Crystal  Symmetry  System  Functional  Density of states within about 0.2 eV of the Fermi level [states/eV per atom]
(001) Ge2 La1 Pd1 surface  Cmcm, orthorhombic  8.8 Å thick  HISS  0.314